PdIr2Ge (P4/mmm, tetragonal) by DFT-r2SCAN -> formation energy -0.01 eV per atom
ilmenite-type KSbO3 by r²SCAN+rVV10 -> formation energy -1.83 eV per atom